Calculated properties

PBEsol gives F at the asymmetric 60° grain boundary (-9 3 4)/(-5 -1 20) in C11b MoSi2 (lowest arrangement found, 3.32 solute atoms per nm²) (remark: not checked against measurements; the solute changed the boundary's structure; a lower structure may exist) an average segregation energy per impurity atom with respect to its preferred site in bulk MoSi2 (negative = favourable) of -4.48 eV.